DFT results

P42/mnm MgF2(100) on Pm-3m TlCl(110), fit 2 / r²SCAN+rVV10 with HSE06 band edges / E$_{v}$(film) - E$_{v}$(substrate): -4.28 eV / E$_{c}$(film) - E$_{c}$(substrate): 3.08 eV
TiO$_{2}$(101) (I4$_{1}$/amd) deposited on CuGaS$_{2}$(110) (I$\bar{4}$2d) / r²SCAN+rVV10 with HSE06 band edges / E$_{v}$(film) - E$_{v}$(substrate): -2.71 eV / E$_{c}$(film) - E$_{c}$(substrate): -1.31 eV
KH(100) (Fm$\bar{3}$m) deposited on BaO$_{2}$(001) (I4/mmm), fit 2 / r²SCAN+rVV10 with HSE06 band edges / E$_{v}$(film) - E$_{v}$(substrate): 0.766 eV / E$_{c}$(film) - E$_{c}$(substrate): 1.42 eV
MgSb$_{2}$O$_{6}$(100) (P4$_{2}$/mnm) deposited on CdTe(100) (F$\bar{4}$3m) / r²SCAN+rVV10 with HSE06 band edges / E$_{v}$(film) - E$_{v}$(substrate): -3.38 eV / E$_{c}$(film) - E$_{c}$(substrate): -1.40 eV
Cu$_{3}$TaSe$_{4}$(100) (P$\bar{4}$3m) deposited on SrBi$_{2}$Ta$_{2}$O$_{9}$(100) (Cmc2$_{1}$) / r²SCAN+rVV10 with HSE06 band edges / E$_{v}$(film) - E$_{v}$(substrate): 2.77 eV / E$_{c}$(film) - E$_{c}$(substrate): 1.43 eV
BaSnO$_{3}$(110) (Pm$\bar{3}$m) deposited on Ba$_{3}$W$_{2}$O$_{9}$(01$\bar{1}$2) (R$\bar{3}$c) / r²SCAN+rVV10 with HSE06 band edges / E$_{v}$(film) - E$_{v}$(substrate): -0.0760 eV / E$_{c}$(film) - E$_{c}$(substrate): -2.42 eV
GdScO$_{3}$(001) (Pnma) deposited on CsS(011) (Immm) / r²SCAN+rVV10 with HSE06 band edges (remark: 4f levels left out) / E$_{v}$(film) - E$_{v}$(substrate): -0.778 eV / E$_{c}$(film) - E$_{c}$(substrate): 2.80 eV
BiOCl(001) (P4/nmm) deposited on AgBr(100) (Fm$\bar{3}$m) / r²SCAN+rVV10 with HSE06 band edges / E$_{v}$(film) - E$_{v}$(substrate): -2.06 eV / E$_{c}$(film) - E$_{c}$(substrate): -0.645 eV
BeF$_{2}$(01$\bar{1}$1) (P3$_{1}$21) deposited on SnO$_{2}$(100) (P4$_{2}$/mnm), fit 2 / r²SCAN+rVV10 with HSE06 band edges / E$_{v}$(film) - E$_{v}$(substrate): -2.02 eV / E$_{c}$(film) - E$_{c}$(substrate): 6.19 eV
Pnma CsPbBr3(010) on F-43m InP(100) / r²SCAN+rVV10 with HSE06 band edges / E$_{v}$(film) - E$_{v}$(substrate): 0.145 eV / E$_{c}$(film) - E$_{c}$(substrate): 0.431 eV
ZnO(10$\bar{1}$0) (P6$_{3}$mc) deposited on AgCd$_{2}$GaS$_{4}$(110) (Pmn2$_{1}$) / r²SCAN+rVV10 with HSE06 band edges / E$_{v}$(film) - E$_{v}$(substrate): -0.842 eV / E$_{c}$(film) - E$_{c}$(substrate): -0.547 eV
La$_{2}$O$_{2}$S(01$\bar{1}$1) (P$\bar{3}$m1) deposited on Sm$_{2}$O$_{2}$S(01$\bar{1}$1) (P$\bar{3}$m1) / r²SCAN+rVV10 with HSE06 band edges (remark: 4f levels left out) / E$_{v}$(film) - E$_{v}$(substrate): -0.308 eV / E$_{c}$(film) - E$_{c}$(substrate): -0.158 eV
InGaSb$_{2}$(100) (P$\bar{4}$m2) [zincblende (110)] deposited on MgF$_{2}$(110) (P4$_{2}$/mnm) / r²SCAN+rVV10 with HSE06 band edges / E$_{v}$(film) - E$_{v}$(substrate): 6.57 eV / E$_{c}$(film) - E$_{c}$(substrate): -2.95 eV
BaF$_{2}$(110) (Fm$\bar{3}$m) deposited on CdS(110) (F$\bar{4}$3m) / r²SCAN+rVV10 with HSE06 band edges / E$_{v}$(film) - E$_{v}$(substrate): -3.54 eV / E$_{c}$(film) - E$_{c}$(substrate): 3.18 eV
BaMg$_{2}$Sb$_{2}$(0001) (P$\bar{3}$m1) deposited on Cs$_{2}$O(0001) (R$\bar{3}$m) / r²SCAN+rVV10 with HSE06 band edges / E$_{v}$(film) - E$_{v}$(substrate): -0.575 eV / E$_{c}$(film) - E$_{c}$(substrate): -1.68 eV
P4/nmm BiOBr(001) on Pa-3 MgSe2(100) / r²SCAN+rVV10 with HSE06 band edges / E$_{v}$(film) - E$_{v}$(substrate): -2.04 eV / E$_{c}$(film) - E$_{c}$(substrate): -1.91 eV
BaCO$_{3}$(001) (Pnma) deposited on AlGaN$_{2}$(010) (Pmc2$_{1}$) [wurtzite (10-10)] / r²SCAN+rVV10 with HSE06 band edges / E$_{v}$(film) - E$_{v}$(substrate): -0.930 eV / E$_{c}$(film) - E$_{c}$(substrate): 0.946 eV
SrF$_{2}$(110) (Fm$\bar{3}$m) deposited on Cu$_{2}$O(110) (Pn$\bar{3}$m), fit 2 / r²SCAN+rVV10 with HSE06 band edges / E$_{v}$(film) - E$_{v}$(substrate): -4.58 eV / E$_{c}$(film) - E$_{c}$(substrate): 2.54 eV
LiBr(100) (Fm$\bar{3}$m) deposited on TlInS$_{2}$(0001) (P6$_{3}$/mmc) / r²SCAN+rVV10 with HSE06 band edges / E$_{v}$(film) - E$_{v}$(substrate): -2.97 eV / E$_{c}$(film) - E$_{c}$(substrate): 2.38 eV
NaI(110) (Fm$\bar{3}$m) deposited on Ca$_{2}$SnO$_{4}$(010) (Pbam), fit 2 / r²SCAN+rVV10 with HSE06 band edges / E$_{v}$(film) - E$_{v}$(substrate): 1.40 eV / E$_{c}$(film) - E$_{c}$(substrate): 1.40 eV
P63mc BeO(10-10) on Fm-3m PbS(100) / r²SCAN+rVV10 with HSE06 band edges / E$_{v}$(film) - E$_{v}$(substrate): -3.65 eV / E$_{c}$(film) - E$_{c}$(substrate): 5.50 eV
NaCl(100) (Fm$\bar{3}$m) deposited on PtS(101) (P4$_{2}$/mmc) / r²SCAN+rVV10 with HSE06 band edges / E$_{v}$(film) - E$_{v}$(substrate): -3.34 eV / E$_{c}$(film) - E$_{c}$(substrate): 1.78 eV
P63mc GaN(10-10) on Fm-3m HfO2(111) / r²SCAN+rVV10 with HSE06 band edges / E$_{v}$(film) - E$_{v}$(substrate): 1.48 eV / E$_{c}$(film) - E$_{c}$(substrate): -0.752 eV [observed: the interface of GaN with HfO2: valence band offset = 0.3 eV (in size), conduction band offset = 1.5 eV (HfO2's edge is the higher, ALD film, XPS)]
F-43m AlP(110) on R-3 BaSnF6(11-20) / r²SCAN+rVV10 with HSE06 band edges / E$_{v}$(film) - E$_{v}$(substrate): 5.92 eV / E$_{c}$(film) - E$_{c}$(substrate): 0.431 eV
CaHI(001) (P4/nmm) deposited on Ba$_{3}$In$_{2}$O$_{6}$(001) (I4/mmm) / r²SCAN+rVV10 with HSE06 band edges / E$_{v}$(film) - E$_{v}$(substrate): -1.62 eV / E$_{c}$(film) - E$_{c}$(substrate): 0.179 eV
Fm-3m NaI(100) on Fm-3m NaCl(100) / r²SCAN+rVV10 with HSE06 band edges / E$_{v}$(film) - E$_{v}$(substrate): 1.73 eV / E$_{c}$(film) - E$_{c}$(substrate): -0.490 eV
ZnO(11$\bar{2}$0) (P6$_{3}$mc) deposited on AlGaN$_{2}$(100) (Pmc2$_{1}$) [wurtzite (11-20)], fit 3 / r²SCAN+rVV10 with HSE06 band edges / E$_{v}$(film) - E$_{v}$(substrate): -0.614 eV / E$_{c}$(film) - E$_{c}$(substrate): -2.48 eV
CuInSe$_{2}$(110) (I$\bar{4}$2d) deposited on CuGaSe$_{2}$(110) (I$\bar{4}$2d) / r²SCAN+rVV10 with HSE06 band edges / E$_{v}$(film) - E$_{v}$(substrate): 0.0641 eV / E$_{c}$(film) - E$_{c}$(substrate): -0.558 eV
GaS(0001) (P6$_{3}$/mmc) deposited on PtS(110) (P4$_{2}$/mmc), fit 3 / r²SCAN+rVV10 with HSE06 band edges / E$_{v}$(film) - E$_{v}$(substrate): -0.489 eV / E$_{c}$(film) - E$_{c}$(substrate): 0.222 eV
Fm-3m NaF(100) on P63mc Al4SiC4(10-10) / r²SCAN+rVV10 with HSE06 band edges / E$_{v}$(film) - E$_{v}$(substrate): -6.51 eV / E$_{c}$(film) - E$_{c}$(substrate): 0.392 eV
Rb$_{2}$Se(110) (Fm$\bar{3}$m) deposited on Cu$_{3}$NbSe$_{4}$(110) (P$\bar{4}$3m), fit 2 / r²SCAN+rVV10 with HSE06 band edges / E$_{v}$(film) - E$_{v}$(substrate): 0.513 eV / E$_{c}$(film) - E$_{c}$(substrate): 0.995 eV
LiTaO$_{3}$(11$\bar{2}$0) (R3c) deposited on LiNbO$_{3}$(11$\bar{2}$0) (R3c) / r²SCAN+rVV10 with HSE06 band edges / E$_{v}$(film) - E$_{v}$(substrate): 0.0757 eV / E$_{c}$(film) - E$_{c}$(substrate): 0.284 eV